DFT (r2SCAN) gives Mn2PdPt in Cmmm a volume per atom of 14.7 Å^3/atom.